Task: estimate the LAK on r²SCAN geometries result for a Zn atom (neighbours O at 1.95, 2.01, 2.04 and 2.47 Å; H at 1.70 Å; nearest metal Zn at 3.01 Å; 1.7 Å from the defect) at an O vacancy holding one H (charge +1; as H on metal; the missing O was bonded to 2 In and 2 Zn; nearest metals Zn at 1.7 Å, Zn at 2.0 Å, In at 2.1 Å, In at 3.0 Å and In at 3.5 Å) in a-InGaZnO4 obtained at a quenching rate of 270 K ps⁻¹ (remark: such values missed their lab check; a learned potential made the glass).
Answer: C_Q(⁶⁷Zn) 11.4 MHz and ηQ 0.75

Q: What does PBEsol (partly with r²SCAN force constants) + T-matrix and Boltzmann transport give for an erbium-for-carbon substitution in 3C-silicon carbide in F-43m, No. 216 (+3 charge state, Er relaxes to an interstitial-like position next to the vacated site, phonon scattering by free carriers not included) (remark: the same calculation in r2SCAN missed its lab check on dopants that give free carriers; the defect's scattering is probably a little low; may not be converged in the phonon mesh; from a small supercell, whose images affect the defect strongly)?
A: The phononic thermal conductivity at room temperature with 1 × 10¹⁷ defects per cubic centimeter is 478 W/m-K, the lattice thermal conductivity at room temperature for a defect concentration of 1 × 10¹⁸ cm⁻³ is 445 W/m-K, the lattice thermal conductivity κl (300 K, 1e19 defects/cm³) is 304 W/m-K and the phonon thermal conductivity at room temperature and a defect density of 1 × 10²⁰ cm⁻³ is 108 W/m-K.

Q: What does ωB97M(2)//PBE0-D3(BJ) give for the gas-phase reaction GaH3(NH3) → GaH3 + NH3 (remark: this method missed its lab check)?
A: The bond strength as the dissociation enthalpy at T = 298 K is 85.0 kJ mol⁻¹.

Q: What does r²SCAN+rVV10 give for the etch step (*O)SiF3 + HF(g) + HF(g) → *OH + HF(g) + SiF4(g) (HF breaking the last Si-O back bond, with a second HF as the proton's relay; once the site has reacted with 1 HF) on amorphous SiO2 slab carrying 4.1 F atoms per nm² of surface (at the Si that starts bonded to F at 1.56, F at 1.57, F at 1.57 and O at 1.61 Å, whose 1.61 Å bond breaks, 1.45 nm² cell) (remark: this method missed its lab check on barriers; one patch of a glass that a learned potential made; one site of one small amorphous model; the surface is metastable, as it has a lower form)?
A: The barrier height ΔE‡ above the adsorbed pre-reaction complex is 0.77 eV, the transition-state energy relative to the separated reactants is -0.08 eV, the activation energy of the reverse reaction starting from the adsorbed products is 0.92 eV and the overall Ea (max. rise from any state to a later one, incl. desorption) is 0.80 eV.